According to r²SCAN, an O atom (bonded to 3 In and 1 Zn; 2.67 Å from the defect) at interstitial H (charge -1; as H on metal; nearest metals In at 1.8 Å, In at 1.9 Å, Zn at 2.6 Å, Ga at 2.8 Å and In at 3.4 Å) in low-density a-InGaZnO4 model with ρ = 5.24 g·cm⁻³ (remark: such values missed their lab check; a learned potential made the glass; usually not the lowest form at this charge; includes a lasting rearrangement of the glass) has a ¹⁷O quadrupolar coupling constant C_Q of -2.76 MHz and an electric field gradient asymmetry parameter of 0.54.
According to r²SCAN, an O atom (bonded to 4 In at 2.05 to 2.40 Å) in amorphous indium-zinc oxide (5:1 In:Zn) (quenched, defect-free, sample ID 2) (remark: such values missed their lab check; a learned potential made the glass) has a ¹⁷O quadrupolar coupling constant C_Q of -2.43 MHz and an electric field gradient asymmetry parameter of 0.74.
According to r²SCAN, an O atom (of a hydroxyl; neighbours Zn at 2.25 Å (which has 5 O), In at 2.33 Å (6 O), In at 2.48 Å (5 O); H at 0.969 Å; 0.97 Å from the defect) at interstitial H (charge +1; as a hydroxyl; nearest metals Zn at 2.6 Å, In at 2.8 Å, Zn at 2.8 Å, In at 2.9 Å and Ga at 3.0 Å) in amorphous In-Ga-Zn-O (In:Ga:Zn = 5:1:3) (remark: such values missed their lab check; a learned potential made the glass; includes a lasting rearrangement of the glass) has a ¹⁷O quadrupolar coupling constant C_Q of -6.73 MHz and an electric field gradient asymmetry parameter of 0.53.
According to LAK on r2SCAN geometries, an O atom (bonded to 2 In and 1 Ga at 1.90 to 2.32 Å) in amorphous In-Ga-Zn-O (In:Ga:Zn = 3:1:1) (quenched, defect-free, sample ID 4) (remark: such values missed their lab check; a learned potential made the glass) has a ¹⁷O quadrupolar coupling constant C_Q of -3.52 MHz.
According to r2SCAN with semicore states, an O atom (bonded to 3 In and 1 Ga at 2.09 to 2.24 Å) in amorphous In-Ga oxide (In:Ga = 3:1) (defect-free, quenched sample 3) (remark: such values missed their lab check; a learned potential made the glass; the sign means little, as η is near 1) has a ¹⁷O quadrupolar coupling constant C_Q of -1.73 MHz.
At the LAK on r2SCAN geometries level, an O atom (bonded to 4 In; 3.52 Å from the defect) at an O vacancy holding two H (charge +2; as one H on metal and a hydroxyl; the missing O was bonded to 2 In and 2 Zn; nearest metals Zn at 1.8 Å, In at 2.1 Å, In at 2.4 Å, Zn at 3.0 Å and Ga at 3.4 Å) in amorphous In-Ga-Zn oxide (In:Ga:Zn = 1:1:2) (remark: such values missed their lab check; a learned potential made the glass) shows a ¹⁷O quadrupolar coupling constant C_Q of -1.78 MHz.
At the r²SCAN level, an O atom (bonded to 2 In and 1 Zn at 1.99 to 2.18 Å) in amorphous indium-zinc oxide (2:1 In:Zn) (quenched, defect-free, sample ID 1) (remark: such values missed their lab check; a learned potential made the glass) shows a ¹⁷O quadrupolar coupling constant C_Q of -3.47 MHz and an electric field gradient asymmetry parameter of 0.61.
At the r²SCAN level, an O atom (bonded to 2 In and 1 Ga; 3.45 Å from the defect) at interstitial H (charge -1; as a hydroxyl; nearest metals Zn at 2.5 Å, In at 2.7 Å, In at 2.7 Å, In at 2.9 Å and Ga at 3.1 Å) in amorphous In-Ga-Zn-O (In:Ga:Zn = 4:2:3) (remark: such values missed their lab check; a learned potential made the glass; it may ionize in a larger cell; metals trap two of the electrons, and in HSE06 such forms are almost never as stable as charge +1) shows a ¹⁷O quadrupolar coupling constant C_Q of 4.91 MHz and an electric field gradient asymmetry parameter of 0.29.
According to HSE06 on r2SCAN geometries, an O atom (bonded to 4 In; 3.03 Å from the defect) at an O vacancy holding one H (charge +1; as H on metal; the missing O was bonded to 3 In; nearest metals In at 1.8 Å, In at 2.2 Å, In at 2.3 Å, In at 3.2 Å and In at 3.6 Å) in amorphous In-Ga-Zn-O (In:Ga:Zn = 10:1:1) (remark: such values missed their lab check; a learned potential made the glass) has a ¹⁷O quadrupolar coupling constant C_Q of -1.41 MHz.
According to HSE06 on r2SCAN geometries, an O atom (bonded to 1 In, 1 Ga and 1 Zn; 3.56 Å from the defect) at an O vacancy holding one H (charge +1; as H on metal; the missing O was bonded to 2 Ga and 1 Zn; nearest metals Ga at 2.0 Å, Ga at 2.0 Å, Zn at 2.9 Å, Ga at 3.2 Å and Ga at 3.3 Å) in amorphous In-Ga-Zn-O (In:Ga:Zn = 1:3:2) (remark: such values missed their lab check; a learned potential made the glass) has a ¹⁷O quadrupolar coupling constant C_Q of 4.99 MHz.
According to r²SCAN, an O atom (bonded to 1 In, 1 Ga and 1 Zn; to 2 In, 1 Ga and 1 Zn without the defect; 2.59 Å from the defect) at an O vacancy (charge +2; the missing O was bonded to 1 In, 2 Ga and 1 Zn; nearest metals Zn at 2.0 Å, In at 2.1 Å, Ga at 2.2 Å, Ga at 2.3 Å and In at 3.7 Å) in amorphous In-Ga-Zn oxide (In:Ga:Zn = 3:1:2) (remark: such values missed their lab check; a learned potential made the glass; includes a lasting rearrangement of the glass) has a ¹⁷O quadrupolar coupling constant C_Q of -2.70 MHz and an electric field gradient asymmetry parameter of 0.63.
At the HSE06 on r2SCAN geometries level, an O atom (bonded to 3 Ga at 1.88 to 1.98 Å) in amorphous In-Ga oxide (In:Ga = 1:1) (defect-free, quenched sample 2) (remark: such values missed their lab check; a learned potential made the glass) shows a ¹⁷O quadrupolar coupling constant C_Q of 5.64 MHz.
At the r²SCAN level, an O atom (neighbours Ga at 1.84 Å (which has 4 O), Zn at 1.87 Å (4 O), Zn at 1.99 Å (4 O); 2.63 Å from the defect) at an O vacancy (charge +2; the missing O was bonded to 1 Ga and 2 Zn; nearest metals Zn at 2.1 Å, Ga at 2.5 Å, Zn at 2.5 Å, Ga at 2.6 Å and Ga at 3.7 Å) in amorphous gallium-zinc oxide (1:2 Ga:Zn) (remark: such values missed their lab check; a learned potential made the glass) shows a ¹⁷O quadrupolar coupling constant C_Q of 5.36 MHz and an electric field gradient asymmetry parameter of 0.42.
At the HSE06 on r2SCAN geometries level, an O atom (bonded to 1 In and 2 Ga; 3.23 Å from the defect) at interstitial H (charge -1; as H on metal; nearest metals Ga at 1.7 Å, Ga at 1.7 Å, Ga at 2.8 Å, Ga at 3.1 Å and Zn at 3.3 Å) in amorphous In-Ga-Zn oxide (In:Ga:Zn = 2:1:1) (remark: such values missed their lab check; a learned potential made the glass; usually not the lowest form at this charge) shows a ¹⁷O quadrupolar coupling constant C_Q of 5.55 MHz.
At the HSE06 on r2SCAN geometries level, an O atom (neighbours Ga at 1.85 Å (which has 4 O), Ga at 1.86 Å (4 O), In at 2.13 Å (5 O); 3.92 Å from the defect) at an O vacancy (charge 0; the missing O was bonded to 1 In and 3 Ga; nearest metals In at 1.8 Å, Ga at 2.0 Å, Ga at 2.3 Å, Ga at 2.3 Å and Zn at 3.5 Å) in amorphous In-Ga-Zn-O (In:Ga:Zn = 2:3:1) (remark: such values missed their lab check; a learned potential made the glass) shows a ¹⁷O quadrupolar coupling constant C_Q of 5.84 MHz and an electric field gradient asymmetry parameter of 0.40.
At the r²SCAN level, an O atom (bonded to 2 In and 1 Ga at 1.92 to 2.10 Å) in amorphous In-Ga-Zn-O (In:Ga:Zn = 2:2:1) (quenched, defect-free, sample ID 3) (remark: such values missed their lab check; a learned potential made the glass) shows a ¹⁷O quadrupolar coupling constant C_Q of 4.56 MHz and an electric field gradient asymmetry parameter of 0.44.